{"formula": "BiSc6Se5", "sg": "#12", "xc": "r2SCAN meta-GGA", "net moment [μB/atom]": 0.00}
{"formula": "VMo2O6", "sg": "#136", "xc": "r2SCAN meta-GGA", "net moment [μB/atom]": 0.00}
{"formula": "CaPdIn2", "sg": "Cmcm", "xc": "r2SCAN meta-GGA", "net moment [μB/atom]": 0.00}
{"formula": "orthorhombic CaNbO3", "xc": "r2SCAN meta-GGA", "net moment [μB/atom]": 0.00}
{"formula": "Ag2GeTe2Se", "sg": "#44", "xc": "r2SCAN meta-GGA", "net moment [μB/atom]": 0.00}
{"formula": "PbZn2SiN4", "sg": "#31", "xc": "r2SCAN meta-GGA", "net moment [μB/atom]": 0.00}
{"formula": "Ag3SbO4", "sg": "#20", "xc": "r2SCAN meta-GGA", "net moment [μB/atom]": 0.00}
{"formula": "CaFe3O5", "sg": "#63", "xc": "r2SCAN+U", "net moment [μB/atom]": 0.00}
{"formula": "TmPdAl", "sg": "#62", "xc": "r2SCAN meta-GGA", "remark": "4f moments left out", "net moment [μB/atom]": 0.00}
{"formula": "Sc2PS", "sg": "R-3m", "xc": "r2SCAN meta-GGA", "net moment [μB/atom]": 0.00}
{"formula": "TaNi6In", "sg": "P4/mmm", "xc": "r2SCAN meta-GGA", "net moment [μB/atom]": 0.00}
{"formula": "Nb3AsTe3", "sg": "#176", "xc": "r2SCAN+rVV10", "net moment [μB/atom]": 0.00}
{"formula": "PrZnGa3", "sg": "#119", "xc": "r2SCAN meta-GGA", "remark": "4f moments left out", "net moment [μB/atom]": 0.00}
{"formula": "Ag2In2SeS3", "sg": "C2", "xc": "rev-vdW-DF2", "net moment [μB/atom]": 0.00}
{"formula": "K2Ga(CO3)(PO4)", "sg": "#11", "xc": "r2SCAN meta-GGA", "net moment [μB/atom]": 0.00}
{"formula": "Sr2CoScAsO3", "sg": "#129", "xc": "r2SCAN meta-GGA", "remark": "the magnetic order is undecided", "net moment [μB/atom]": 0.07}
{"formula": "strontium digermanide (SrGe2)", "sg": "#141", "xc": "r2SCAN meta-GGA", "net moment [μB/atom]": 0.00}
{"formula": "Y4AsS3", "sg": "#221", "xc": "r2SCAN meta-GGA", "net moment [μB/atom]": 0.00}
{"formula": "AgCuHgGeSe4", "sg": "#82", "xc": "r2SCAN+rVV10", "net moment [μB/atom]": 0.00}
{"formula": "PZT 25/75 (Pb4ZrTi3O12)", "sg": "#107", "xc": "HSE06 hybrid DFT", "net moment [μB/atom]": 0.00}
{"formula": "VFe2B4", "sg": "#71", "xc": "r2SCAN meta-GGA", "net moment [μB/atom]": 0.00}
{"formula": "beta-trilithium phosphate", "xc": "r2SCAN+rVV10", "net moment [μB/atom]": 0.00}
{"formula": "Hf3B4", "sg": "#71", "xc": "r2SCAN meta-GGA", "net moment [μB/atom]": 0.00}
{"formula": "IrSbSe4", "sg": "P-1", "xc": "r2SCAN+rVV10", "net moment [μB/atom]": 0.00}